## amorphous indium gallium zinc oxide with an atomic ratio of In:Ga:Zn = 3:1:1, Ga atom (with a share of the trapped electrons; neighbours O at 1.86, 1.93 and 1.95 Å; nearest metal In at 2.69 Å; 2.95 Å from the defect) at interstitial H (charge -1; as a hydroxyl; nearest metals In at 2.4 Å, In at 2.5 Å, In at 2.9 Å, Ga at 2.9 Å and Ga at 3.3 Å)
r2SCAN results
remark: not checked against measurements; a learned potential made the glass; metals trap two of the electrons, and in HSE06 such forms are almost never as stable as charge +1; without the cell's charged background, about 0.2 eV higher per unit of positive charge; with the core hole its sign may differ
Ga 1s XPS binding energy shift (initial-state approximation) referenced to the mean of all Ga sites in the defect-free film: 0.25 eV
defect-induced initial-state shift in the Ga 1s binding energy of the same atom: -0.07 eV

## amorphous InGaZnO4 of low density (5.24 g/cm³), Ga atom (bonded to 4 O; 2.19 Å from the defect) at an O vacancy (charge +2; the missing O was bonded to 1 Ga and 2 Zn; nearest metals Zn at 1.9 Å, Zn at 2.0 Å, Ga at 2.2 Å, Zn at 3.3 Å and Ga at 3.5 Å)
r2SCAN results
remark: not checked against measurements; a learned potential made the glass; without the cell's charged background, about 0.2 eV higher per unit of positive charge; with the core hole its sign may differ
Ga 1s XPS binding energy shift (initial-state approximation) referenced to the mean of all Ga sites in the defect-free film: -0.16 eV
defect-induced initial-state shift in the Ga 1s binding energy of the same atom: 0.58 eV